Computed values

Crystal & Symmetry & Case & Theory & Remark & Result \\
\hline
HoCuAsO & P4/nmm & - & r²SCAN, for the best-conducting or the mean polarisation & - & lowest plasmon energy (best-conducting or mean polarization) 1.86 eV \\
tetragonal YW4C4 & I4/m & (100) surface plane & r²SCAN & - & vacuum work function 3.38 eV \\
hexagonal vanadium(II) selenide & P63/mmc & - & r²SCAN & without scattering by spins & BTE-calculated LTC along the a axis at 300 K using r2SCAN 15.30 W m-1 K-1; lattice thermal conductivity along the b axis at 300 K (BTE, r2SCAN) 15.30 W m-1 K-1; κ_L along c at 300 K (r2SCAN-BTE) 23.92 W m-1 K-1; mean κ_lat at 300 K with no phonon–isotope scattering (r2SCAN phonon BTE) 19.29 W m-1 K-1; lattice thermal conductivity along the most conductive direction at 300 K (BTE, r2SCAN) 23.92 W m-1 K-1 \\
orthorhombic CaLaAgSe3 & Pnma & (101) surface plane & r²SCAN & - & ionization energy 5.39 eV \\
orthorhombic CdZn3Ni4Pd2Pt2O16 & Pmm2 & - & r²SCAN+U & - & volume 11.2 Å³/atom \\
Nb12PtGe3 & Fm-3 & - & r²SCAN & - & net magnetization 0.00 μB per atom \\
monoclinic trisodium niobate & C2/m & - & HSE06 & - & computed direct gap E_g^dir 5.67 eV \\
tetragonal Li5AgTa2Te8 & I-4m2 & - & r²SCAN & - & bulk modulus 9 GPa \\